Computed values

## KNa₂PuBr₆ in #146
r2SCAN+U results
Pu–Br nearest-neighbor distance: 2.90 angstrom
Na–Br nearest-neighbor distance: 2.92 angstrom
K–Br nearest-neighbor distance: 3.20 angstrom

## Hf2ZrNi4Bi2Sb2 in I-42m
DFT (r2SCAN) results
Zr–Ni nearest-neighbor distance: 2.55 angstrom
Ni–Bi nearest-neighbor distance: 2.61 angstrom
Hf–Ni nearest-neighbor distance: 2.63 angstrom
Ni–Sb nearest-neighbor distance: 2.65 angstrom

## Cs₂GeCl₅F in #107
r2SCAN+rVV10 results
Ge–F nearest-neighbor distance: 1.80 angstrom
Ge–Cl nearest-neighbor distance: 2.31 angstrom
Cs–Cl nearest-neighbor distance: 3.54 angstrom

## Cu₂HgGeTe₂Se₂ in #42
r2SCAN+rVV10 results
Cu–Se nearest-neighbor distance: 2.42 angstrom
Ge–Se nearest-neighbor distance: 2.43 angstrom
Cu–Te nearest-neighbor distance: 2.54 angstrom
Hg–Se nearest-neighbor distance: 2.74 angstrom

## Mn₅Te₈ in #12
r2SCAN+rVV10 results
Mn–Te nearest-neighbor distance: 2.71 angstrom

## YZrAl₂ in #47
DFT (r2SCAN) results
shortest Al–Al bond length: 2.86 angstrom
Zr–Al nearest-neighbor distance: 2.97 angstrom
shortest Y–Y bond length: 3.16 angstrom

## Rb₂TlRhCl₆ in #225
r2SCAN+rVV10 results
Rh–Cl nearest-neighbor distance: 2.35 angstrom
Tl–Cl nearest-neighbor distance: 2.89 angstrom
Rb–Cl nearest-neighbor distance: 3.71 angstrom

## ThSn₂F₈ in #12
r2SCAN+rVV10 results
Sn–F nearest-neighbor distance: 2.16 angstrom
Th–F nearest-neighbor distance: 2.29 angstrom

## RbPdIrO₆ in #149
DFT (r2SCAN) results
Ir–O nearest-neighbor distance: 1.90 angstrom
Pd–O nearest-neighbor distance: 1.98 angstrom
Rb–O nearest-neighbor distance: 2.87 angstrom

## C₂₄H₂₀N₂O₁₀ in #1
r2SCAN+rVV10 results
H–O nearest-neighbor distance: 0.97 angstrom
H–N nearest-neighbor distance: 1.04 angstrom
C–H nearest-neighbor distance: 1.08 angstrom
C–O nearest-neighbor distance: 1.22 angstrom
C–N nearest-neighbor distance: 1.33 angstrom
shortest C–C bond length: 1.37 angstrom

## V₆MoCr₃ in #11
DFT (r2SCAN) results
V–Cr nearest-neighbor distance: 2.51 angstrom
shortest V–V bond length: 2.51 angstrom
V–Mo nearest-neighbor distance: 2.57 angstrom

## CsBC3ClF9 in P213
DFT (r2SCAN) results
C–F nearest-neighbor distance: 1.36 angstrom
B–C nearest-neighbor distance: 1.63 angstrom
B–Cl nearest-neighbor distance: 1.88 angstrom
Cs–F nearest-neighbor distance: 3.19 angstrom

## KAc(CN₂)₂ in #97
DFT (r2SCAN) results
C–N nearest-neighbor distance: 1.23 angstrom
Ac–N nearest-neighbor distance: 2.81 angstrom
K–N nearest-neighbor distance: 2.81 angstrom

## MnPdPtCu in F-43m
DFT (r2SCAN) results
Mn–Pt nearest-neighbor distance: 2.63 angstrom
Pd–Cu nearest-neighbor distance: 2.63 angstrom

## SrMg₉In₃ in #12
DFT (r2SCAN) results
shortest Mg–Mg bond length: 2.97 angstrom
Mg–In nearest-neighbor distance: 2.99 angstrom
Sr–Mg nearest-neighbor distance: 3.65 angstrom

## NbVNi in #74
DFT (r2SCAN) results
shortest V–V bond length: 2.40 angstrom
V–Ni nearest-neighbor distance: 2.46 angstrom
Nb–Ni nearest-neighbor distance: 2.84 angstrom

## Ba₂HgO₂At₂ in #12
r2SCAN+rVV10 results
Hg–O nearest-neighbor distance: 2.02 angstrom
Ba–O nearest-neighbor distance: 2.61 angstrom
Hg–At nearest-neighbor distance: 3.57 angstrom

## Mg2Ag8Al in Immm
DFT (r2SCAN) results
Ag–Al nearest-neighbor distance: 2.57 angstrom
Mg–Ag nearest-neighbor distance: 2.79 angstrom
shortest Ag–Ag bond length: 2.81 angstrom

## Rb₂CuCrSe₄ in #70
r2SCAN+rVV10 results
Cr–Se nearest-neighbor distance: 2.28 angstrom
Cu–Se nearest-neighbor distance: 2.39 angstrom
Rb–Se nearest-neighbor distance: 3.45 angstrom

## Co₂HfGa in #123
DFT (r2SCAN) results
Co–Ga nearest-neighbor distance: 2.61 angstrom
Co–Hf nearest-neighbor distance: 2.61 angstrom

## RbInMo₂O₈ in #164
DFT (r2SCAN) results
Mo–O nearest-neighbor distance: 1.72 angstrom
In–O nearest-neighbor distance: 2.13 angstrom
Rb–O nearest-neighbor distance: 3.02 angstrom

## NbRhCu₄ in #216
DFT (r2SCAN) results
shortest Cu–Cu bond length: 2.37 angstrom
Nb–Cu nearest-neighbor distance: 2.79 angstrom
Rh–Cu nearest-neighbor distance: 2.79 angstrom

## Hf₂Co₃Al in #194
DFT (r2SCAN) results
Co–Al nearest-neighbor distance: 2.42 angstrom
Hf–Co nearest-neighbor distance: 2.74 angstrom

## SrNi₂Sn₂ in #12
DFT (r2SCAN) results
Ni–Sn nearest-neighbor distance: 2.51 angstrom
Sr–Ni nearest-neighbor distance: 3.23 angstrom

## Ni₂ZnGa in #123
DFT (r2SCAN) results
Ni–Ga nearest-neighbor distance: 2.46 angstrom
Ni–Zn nearest-neighbor distance: 2.50 angstrom

## LaPt₂SnSi in #129
DFT (r2SCAN) results
Pt–Si nearest-neighbor distance: 2.38 angstrom
Pt–Sn nearest-neighbor distance: 2.77 angstrom
La–Pt nearest-neighbor distance: 3.29 angstrom

## K₂HfSnS₄ in #10
r2SCAN+rVV10 results
Hf–S nearest-neighbor distance: 2.54 angstrom
Sn–S nearest-neighbor distance: 2.82 angstrom
K–S nearest-neighbor distance: 3.05 angstrom

## Ca3Au in Cmcm
DFT (r2SCAN) results
Ca–Au nearest-neighbor distance: 3.04 angstrom

## Sr₄Nb₃O₁₀(PO₄) in #1
DFT (r2SCAN) results
P–O nearest-neighbor distance: 1.51 angstrom
Nb–O nearest-neighbor distance: 1.81 angstrom
Sr–O nearest-neighbor distance: 2.44 angstrom

## RhGe₁₃Si₁₇P in #6
DFT (r2SCAN) results
Rh–P nearest-neighbor distance: 2.24 angstrom
Si–P nearest-neighbor distance: 2.27 angstrom
Rh–Si nearest-neighbor distance: 2.28 angstrom
shortest Si–Si bond length: 2.34 angstrom
Ge–P nearest-neighbor distance: 2.35 angstrom
Ge–Si nearest-neighbor distance: 2.39 angstrom

## Cs₈P₂S in #71
r2SCAN+rVV10 results
Cs–S nearest-neighbor distance: 3.44 angstrom
Cs–P nearest-neighbor distance: 3.62 angstrom
shortest Cs–Cs bond length: 3.63 angstrom

## B2 RbBr
r2SCAN+rVV10 results
Rb–Br nearest-neighbor distance: 3.53 angstrom